## TiNb3Ru8Al4 (R-3m), +2.4% biaxial strain in the (0001) plane
PBEsol results
density of states within about 0.4 eV of the Fermi level: 0.275 states/eV per atom
energy relative to the unstrained cell: 20.09 meV/atom
mean in-plane stress, positive in tension: 9.514 GPa

## CuAgAs2Se2 (Pmn21, No. 31)
PBE+D3(BJ) results
density of states within about 0.4 eV of the Fermi level: 0.155 states/eV per atom

## cubic VSrO3 (Pm-3m, No. 221), ferromagnetically ordered
LDA (VWN) results
density of states within about 0.4 eV of the Fermi level: 0.325 states/eV per atom

## V3Se4 (C2/m, No. 12), spin-restricted
PBE results
density of states within about 0.4 eV of the Fermi level: 0.839 states/eV per atom

## Zr3WGe3Si5 (P2)
PBE results
density of states within about 0.4 eV of the Fermi level: 0.288 states/eV per atom

## Cu2CoSnSe4 (Fmm2), +3% uniaxial strain along [001]
LDA results
density of states within about 0.4 eV of the Fermi level: 0.550 states/eV per atom
largest spin moment on one atom: 1.735 μB

## Mo3Ta3C4 (P3m1, No. 156), ε_biax = +1.6% in the (0001) plane
RPBE results
density of states within about 0.4 eV of the Fermi level: 0.481 states/eV per atom

## TaTi2SnSe8 (P2/m), +2.25% shear strain between [100] and [010]
LDA results
density of states within about 0.4 eV of the Fermi level: 0.386 states/eV per atom

## Ruddlesden–Popper Ru2Sr3O7 (I4/mmm, No. 139), biaxially strained by -2.25% in the (100) plane, cell otherwise fixed
PBE results
density of states within about 0.4 eV of the Fermi level: 0.412 states/eV per atom
spin polarisation near the Fermi level: -22.32 %
largest spin moment on one atom: 1.292 μB
energy relative to the unstrained cell: 16.86 meV/atom
mean in-plane stress, positive in tension: -8.913 GPa

## Nb5TaTiN7 (I4mm, No. 107)
r2SCAN results
density of states within about 0.4 eV of the Fermi level: 0.429 states/eV per atom

## Mo2TiWTe8 (P3m1, No. 156)
LDA results
density of states within about 0.4 eV of the Fermi level: 0.311 states/eV per atom

## MoNbSe2S2 (P-6m2, No. 187)
PBE+D3(BJ) results
density of states within about 0.4 eV of the Fermi level: 0.401 states/eV per atom
energy relative to the P3m1 order with 40% unlike pairs: 4.086 meV/atom

## Ru2CoIrSi8 (R3m)
PBEsol results
density of states within about 0.4 eV of the Fermi level: 0.417 states/eV per atom

## WNb3O8 (Immm, No. 71), pressure: 20 GPa
PBE results
density of states within about 0.4 eV of the Fermi level: 0.425 states/eV per atom

## SnGe2WO8 (Cmm2, No. 35)
PBEsol results
density of states within about 0.4 eV of the Fermi level: 0.236 states/eV per atom

## Ta3CN2 (Amm2), +1.5% uniaxial strain along [010]
PBE results
density of states within about 0.4 eV of the Fermi level: 0.228 states/eV per atom
energy relative to the unstrained cell: 3.261 meV/atom
uniaxial stress, positive in tension: 5.981 GPa

## SnHgMn2 (Pmmm, No. 47), biaxially strained by +4.5% in the (100) plane, cell otherwise fixed
LDA results
density of states within about 0.4 eV of the Fermi level: 0.704 states/eV per atom
largest spin moment on one atom: 4.047 μB

## Nb2Mo2Se5Te3 (Pm), -0.8% uniaxial strain along [001]
PBE+D3(BJ) results
density of states within about 0.4 eV of the Fermi level: 0.426 states/eV per atom
energy relative to the unstrained cell: 0.192 meV/atom
uniaxial stress, positive in tension: -0.344 GPa

## Ni9PtFeMn (Amm2, No. 38)
PBEsol results
density of states within about 0.4 eV of the Fermi level: 1.167 states/eV per atom
spin polarisation near the Fermi level: -33.97 %
largest spin moment on one atom: 3.198 μB

## Mo4AlS8 (F-43m), +1.5% biaxial strain in the (001) plane, other dimensions held
PBEsol results
remark: doubtful: the average over energy may be far from the value at the Fermi level itself, and can even change the other way
density of states within about 0.4 eV of the Fermi level: 0.369 states/eV per atom
spin polarisation near the Fermi level: -15.90 %

## NbW2RuO8 (Cmmm, No. 65), pressure: 12 GPa
PBEsol results
remark: doubtful
density of states within about 0.4 eV of the Fermi level: 0.297 states/eV per atom

## Ga8N5As3 (P3m1, No. 156)
SCAN results
density of states within about 0.4 eV of the Fermi level: 0.182 states/eV per atom

## Ga5CuSe8 (F-43m, No. 216), in the unit cell of CuAl5Se8
PBEsol results
density of states within about 0.4 eV of the Fermi level: 0.218 states/eV per atom

## Mo8N5 (P-4m2, No. 115), in the unit cell of Ti8N5
LDA results
density of states within about 0.4 eV of the Fermi level: 0.594 states/eV per atom